surface reaction CH<sub>3</sub>NC(CH<sub>3</sub>)(O)NCH<sub>3</sub>_ads → CH<sub>3</sub>NC(CH<sub>3</sub>)O_ads + CH<sub>3</sub>N_ads over Ru(10-15) by harmonic transition-state theory on r2SCAN+rVV10//rev-vdW-DF2 (remark: the same calculation in rev-vdW-DF2 missed its lab check on barriers) -> log10(k<sub>1</sub>/s⁻¹), forward step, T = 200 °C 7.9, log10(k<sub>1</sub>/s⁻¹), forward step, T = 300 °C 9.0, log10(k<sub>1</sub>/s⁻¹), forward step, T = 400 °C 9.8, lg(k<sub>rev</sub>/s⁻¹) at 300 °C, site-normalised, unit coverages -5.7
the reaction TaHF4* + H* → TaF4* + H2* on Al-terminated Al3Ta(110) by harmonic transition-state theory on rev-vdW-DF2 (remark: this method missed its lab check on barriers) -> 200 °C forward rate constant per site at unit coverages, log10(k/s⁻¹) 5.7, 300 °C forward rate constant per site at unit coverages, log10(k/s⁻¹) 7.0, 400 °C forward rate constant per site at unit coverages, log10(k/s⁻¹) 7.9, lg(k<sub>rev</sub>/s⁻¹) at 300 °C, site-normalised, unit coverages 4.1
the reaction SiF2N(CH3)2* → SiFN(CH3)2* + F* on Si-terminated C49-TiSi2(021) (axes a < c < b) by harmonic transition-state theory on RPBE//rev-vdW-DF2 -> log10(k<sub>1</sub>/s⁻¹), forward step, T = 200 °C 9.0, log10(k<sub>1</sub>/s⁻¹), forward step, T = 300 °C 9.7, log10(k<sub>1</sub>/s⁻¹), forward step, T = 400 °C 10.2, lg(k<sub>rev</sub>/s⁻¹) at 300 °C, site-normalised, unit coverages 9.1
H loss from SiH<sub>2</sub>CH<sub>3</sub>* to give SiHCH<sub>3</sub>* and H* on the Si-terminated (10-11) facet of hexagonal-phase MoSi<sub>2</sub> by harmonic transition-state theory on RPBE//rev-vdW-DF2 -> log10(k<sub>1</sub>/s⁻¹), forward step, T = 200 °C 10.2, log10(k<sub>1</sub>/s⁻¹), forward step, T = 300 °C 10.7, log10(k<sub>1</sub>/s⁻¹), forward step, T = 400 °C 11.0, lg(k<sub>rev</sub>/s⁻¹) at 300 °C, site-normalised, unit coverages 6.7
MoO* dissociation to Mo* and O* on the Si-terminated Mo<sub>5</sub>Si<sub>3</sub>(110) surface by harmonic transition-state theory on rev-vdW-DF2 (remark: this method missed its lab check on barriers; the saddle has no imaginary mode on a rigid slab) -> log10(k<sub>1</sub>/s⁻¹), forward step, T = 200 °C 4.7, log10(k<sub>1</sub>/s⁻¹), forward step, T = 300 °C 6.0, log10(k<sub>1</sub>/s⁻¹), forward step, T = 400 °C 6.9, lg(k<sub>rev</sub>/s⁻¹) at 300 °C, site-normalised, unit coverages 8.5
the reaction Al(C2H5)3Cl* + Rh(CO)2* → Al(C2H5)2Cl* + Rh(C2H5)(CO)2* on Al/Rh-terminated RhAl(110) by harmonic transition-state theory on rev-vdW-DF2 (remark: this method missed its lab check on barriers; only an estimate, as no saddle converged) -> 200 °C forward rate constant per site at unit coverages, log10(k/s⁻¹) 6.8, 300 °C forward rate constant per site at unit coverages, log10(k/s⁻¹) 7.8, 400 °C forward rate constant per site at unit coverages, log10(k/s⁻¹) 8.6, lg(k<sub>rev</sub>/s⁻¹) at 300 °C, site-normalised, unit coverages 3.7
the reaction Ir(MeCp)(cod)* → Ir(cod)* + (MeCp)* on Ir(111) precovered with 0.6 (MeCp) per nm², 1.61 nm² cell, cod: 1,5-cyclooctadiene by harmonic transition-state theory on optB88-vdW//rev-vdW-DF2 (remark: the same calculation in rev-vdW-DF2 missed its lab check on clean surfaces' barriers; the saddle is mainly another motion than the bond's breaking; may be too fast, as any rise to the separated fragments isn't counted) -> log10(k<sub>1</sub>/s⁻¹), forward step, T = 200 °C 2.0, log10(k<sub>1</sub>/s⁻¹), forward step, T = 300 °C 4.0, log10(k<sub>1</sub>/s⁻¹), forward step, T = 400 °C 5.4
reaction Rh(acac)* + O* → Rh* + CH3C(O)2CHC(CH3)O* on Rh(211), acac: acetylacetonate by harmonic transition-state theory on rev-vdW-DF2 (remark: this method missed its lab check on barriers) -> 200 °C forward rate constant per site at unit coverages, log10(k/s⁻¹) -4.4, 300 °C forward rate constant per site at unit coverages, log10(k/s⁻¹) -1.4, 400 °C forward rate constant per site at unit coverages, log10(k/s⁻¹) 0.7, lg(k<sub>rev</sub>/s⁻¹) at 300 °C, site-normalised, unit coverages 7.6
elementary step AlBrCl3* → AlCl3* + Br* at the Al/Sc-terminated (111) surface of Al3Sc by harmonic transition-state theory on r2SCAN+rVV10//rev-vdW-DF2 (remark: the same calculation in rev-vdW-DF2 missed its lab check on barriers) -> log10(k<sub>1</sub>/s⁻¹), forward step, T = 200 °C 10.0, log10(k<sub>1</sub>/s⁻¹), forward step, T = 300 °C 10.4, log10(k<sub>1</sub>/s⁻¹), forward step, T = 400 °C 10.7, lg(k<sub>rev</sub>/s⁻¹) at 300 °C, site-normalised, unit coverages 3.8
dissociation of adsorbed SiCl<sub>2</sub>F into SiClF* and Cl* on Si-terminated TaSi<sub>2</sub>(10-12) by harmonic transition-state theory on RPBE//rev-vdW-DF2 -> log10(k<sub>1</sub>/s⁻¹), forward step, T = 200 °C 9.6, log10(k<sub>1</sub>/s⁻¹), forward step, T = 300 °C 10.2, log10(k<sub>1</sub>/s⁻¹), forward step, T = 400 °C 10.6, lg(k<sub>rev</sub>/s⁻¹) at 300 °C, site-normalised, unit coverages 9.3
loss of one H atom from adsorbed CH<sub>3</sub>N(CH<sub>2</sub>)NH<sub>2</sub> to the W(110) surface, leaving CH<sub>3</sub>N(CH)NH<sub>2</sub>* and H* by harmonic transition-state theory on optB88-vdW//rev-vdW-DF2 (remark: the same calculation in rev-vdW-DF2 missed its lab check on barriers) -> log10(k<sub>1</sub>/s⁻¹), forward step, T = 200 °C 9.1, log10(k<sub>1</sub>/s⁻¹), forward step, T = 300 °C 9.9, log10(k<sub>1</sub>/s⁻¹), forward step, T = 400 °C 10.4, lg(k<sub>rev</sub>/s⁻¹) at 300 °C, site-normalised, unit coverages 3.0
CHCNCH* → CHCNC* + H* on Al/Ir-terminated IrAl(110) by harmonic transition-state theory on optB88-vdW//rev-vdW-DF2 (remark: the same calculation in rev-vdW-DF2 missed its lab check on barriers) -> log10(k<sub>1</sub>/s⁻¹), forward step, T = 200 °C 0.7, log10(k<sub>1</sub>/s⁻¹), forward step, T = 300 °C 2.9, log10(k<sub>1</sub>/s⁻¹), forward step, T = 400 °C 4.4, lg(k<sub>rev</sub>/s⁻¹) at 300 °C, site-normalised, unit coverages 2.4
CH<sub>3</sub>N(C)CH<sub>3</sub>* → CH<sub>3</sub>N(C)CH<sub>2</sub>* + H* on Al/Co-terminated CoAl(110) by harmonic transition-state theory on RPBE//rev-vdW-DF2 -> log10(k<sub>1</sub>/s⁻¹), forward step, T = 200 °C -2.0, log10(k<sub>1</sub>/s⁻¹), forward step, T = 300 °C 0.7, log10(k<sub>1</sub>/s⁻¹), forward step, T = 400 °C 2.5, lg(k<sub>rev</sub>/s⁻¹) at 300 °C, site-normalised, unit coverages 3.8
loss of one H atom from adsorbed CH<sub>3</sub>NC(CH<sub>3</sub>)(O)NCH<sub>3</sub> to the Co(0001) surface, leaving CH<sub>3</sub>NC(CH<sub>3</sub>)(O)NCH<sub>2</sub>* and H* by harmonic transition-state theory on rev-vdW-DF2 (remark: this method missed its lab check on barriers) -> log10(k<sub>1</sub>/s⁻¹), forward step, T = 200 °C 8.7, log10(k<sub>1</sub>/s⁻¹), forward step, T = 300 °C 9.5, log10(k<sub>1</sub>/s⁻¹), forward step, T = 400 °C 10.1, lg(k<sub>rev</sub>/s⁻¹) at 300 °C, site-normalised, unit coverages 7.0
dissociation of adsorbed MoO<sub>2</sub>Cl into adsorbed MoOCl and O on Mo/N-terminated β-Mo<sub>2</sub>N(001) by harmonic transition-state theory on r2SCAN+rVV10//rev-vdW-DF2 (remark: the same calculation in rev-vdW-DF2 missed its lab check on barriers) -> log10(k<sub>1</sub>/s⁻¹), forward step, T = 200 °C 3.1, log10(k<sub>1</sub>/s⁻¹), forward step, T = 300 °C 4.8, log10(k<sub>1</sub>/s⁻¹), forward step, T = 400 °C 6.0, lg(k<sub>rev</sub>/s⁻¹) at 300 °C, site-normalised, unit coverages 6.8
SiClOCH(CH<sub>2</sub>N(CH<sub>3</sub>)<sub>2</sub>)(CH<sub>3</sub>)* → SiCl* + dmap* on the Ni/Si-terminated NiSi(111) surface, dmap: 1-dimethylamino-2-propoxide by harmonic transition-state theory on r2SCAN+rVV10//rev-vdW-DF2 (remark: the same calculation in rev-vdW-DF2 missed its lab check on barriers; the saddle has no imaginary mode on a rigid slab; the barrier may be too low, as DFT didn't follow the whole path) -> log10(k<sub>1</sub>/s⁻¹), forward step, T = 200 °C 10.3, log10(k<sub>1</sub>/s⁻¹), forward step, T = 300 °C 10.7, log10(k<sub>1</sub>/s⁻¹), forward step, T = 400 °C 11.0, lg(k<sub>rev</sub>/s⁻¹) at 300 °C, site-normalised, unit coverages 4.7